With r2SCAN meta-GGA, we obtain for orthorhombic La3PtN in Pnma, #62 a mean Bader charge (La) of 1.37 e, a mean Bader charge (Pt) of -2.29 e and a mean Bader charge (N) of -1.82 e.
Calculations on tetragonal Ti3Fe4Al in P4/mmm, #123 with r2SCAN meta-GGA yield a nearest neighbours (Ti–Fe) of 2.48 Å and a nearest neighbours (Fe–Al) of 2.52 Å.
Calculations on rhombohedral Ba3LaInO6 in R-3c, #167 with r2SCAN meta-GGA yield a quadrupole coupling size (La) of 158 MHz, a highest NQR line (La) of 33.8 MHz, a field gradient Vzz (In) of -3.04 ×10²¹ V/m², a field gradient's asymmetry (In) of 0.00, a quadrupole coupling size (In) of 56.7 MHz and a highest NQR line (In) of 9.45 MHz.
With r²SCAN+rVV10, we obtain for triclinic C14H10N4O6S in P-1, #2 an electron density of states mass of 6.6 m_e, an effective density of conduction states at 300 K of 4.3e+20 per cm³, a distance to the next conduction band of 0.02 eV, a hole mass of 12 m_e, a hole density of states mass of 9.8 m_e and an effective density of valence states at 300 K of 7.7e+20 per cm³.
Calculations on La2Mg2Ag9In in C222 with r2SCAN meta-GGA yield a computed band gap of 0.0 eV.
With r²SCAN + spin-orbit coupling, we obtain for MgZn2BeO4 in I-42m a valence spin splitting of 0.00 meV and a conduction spin splitting of 0.00 meV.
Calculations on triclinic C20H16Br2CuN8O8 in P-1, #2 with r²SCAN+rVV10 shifted to the HSE06 gap yield an onset of direct absorption at 1 per μm of 3.71 eV, a computed onset above band gap of 0.75 eV, an onset of direct absorption at 10 per μm of 4.53 eV, a direct absorption at 589 nm of 0.00 per μm and an efficiency of an ideal solar cell 0.5 μm thick by direct absorption of 0.5 %.
With r2SCAN meta-GGA, we obtain for tetragonal La2Rh3PtGe4 in P-4m2, #115 an absorption of a small sphere in water (400 to 700 nm) of 20 μm²/μm³ and an absorption of a small sphere in water (700 to 1350 nm) of 6.1 μm²/μm³.
With r²SCAN+rVV10, we obtain for monoclinic GdInI6 in C2, #5 a hole mass within layers of 2.2 m_e, a hole density of states mass of 1.3 m_e, an effective density of valence states at 300 K of 3.9e+19 per cm³, a distance to the next valence band of its spin of 0.03 eV and a distance to the valence top of the other spin of 0.05 eV.
Calculations on triclinic AgAu9Sn2 in P-1, #2 with r2SCAN meta-GGA yield an electrons per atom (filled shells, Sn 5p) of 2.6 and a band centre from the Fermi level (filled shells, Sn 5p) of -3.57 eV.
Calculations on rhombohedral Co2ScSnO6 in R3, #146 with r²SCAN+U yield an electrons per atom (filled shells, Co 3d) of 7.1, a band centre from the valence band top (filled shells, Co 3d) of -2.41 eV, an electrons per atom (filled shells, Sc 3d) of 1.2, a band centre from the valence band top (filled shells, Sc 3d) of -3.28 eV, an electrons per atom (filled shells, Sn 5s) of 0.6 and a band centre from the valence band top (filled shells, Sn 5s) of -6.69 eV.
With r2SCAN meta-GGA, we obtain for tetragonal MgPd9Ga2 in P4/mmm, #123 a states at the Fermi level of 0.89 per eV per atom.
With r2SCAN meta-GGA, we obtain for tetragonal Sc2Mg2Ag2AuIn in P-4m2, #115 an electrons per atom (filled shells, In 5s) of 1.4, a band centre from the Fermi level (filled shells, In 5s) of -5.94 eV, an electrons per atom (filled shells, In 5p) of 3.2 and a band centre from the Fermi level (filled shells, In 5p) of -2.42 eV.
With r2SCAN meta-GGA, we obtain for V2MoIn in P4/mmm a largest spin moment within a sphere of 0.94 μB.
With r²SCAN+U, we obtain for monoclinic Fe4(PO4)3(OH)3 in C2/c, #15 an energy of formation of -2.0 eV per atom.
Calculations on monoclinic Ba2Pt3O8 in C2/m, #12 with r2SCAN meta-GGA yield an elastic constant (C44) of 38.0 GPa, an elastic constant (C55) of 44.9 GPa, an elastic constant (C66) of 13.7 GPa, an elastic constant (C15) of -1.9 GPa, an elastic constant (C25) of -4.5 GPa and an elastic constant (C35) of -6.2 GPa.